First-principles data

| crystal | space group | theory | result |
|---|---|---|---|
| ZnGaSbTe | Pmn21, orthorhombic | HSE | calculated lowest direct bandgap 1.49 eV |
| KTlO2 | R-3m, rhombohedral | HSE | calculated lowest direct bandgap 2.22 eV; calculated band gap with SOC 2.06 eV; density ρ 7.32 g cm⁻³; formation energy ΔE_cp relative to the most competing phases -102 meV atom⁻¹ |